Computed values

r²SCAN run on cuspidine-type Gd4Ga2O9 finished: separation of the two highest valence bands in the VBM spin channel = 0.01 eV
r²SCAN run on Rb2NaRuF6 (space group Fm-3m) finished: separation of the two highest valence bands in the VBM spin channel = 0.00 eV
r2SCAN+U run on ZnMn4O8 (space group R-3m) finished: separation of the two highest valence bands in the VBM spin channel = 0.63 eV
r²SCAN run on CsCuRuF6 (space group C2/c) finished: separation of the two highest valence bands in the VBM spin channel = 0.15 eV
r2SCAN+U run on AgCo2GaF8 (space group C2/m) finished: separation of the two highest valence bands in the VBM spin channel = 0.57 eV
r²SCAN run on Sr4CaFe2O6S2 (space group P-4m2) finished: separation of the two highest valence bands in the VBM spin channel = 0.00 eV
r2SCAN+U run on Ti2O3 (space group C2/m) finished: separation of the two highest valence bands in the VBM spin channel = 0.00 eV
r²SCAN run on cryolite-type Na3CuF6 finished: separation of the two highest valence bands in the VBM spin channel = 0.00 eV, separation of the valence-band edges of the two spin channels = 0.50 eV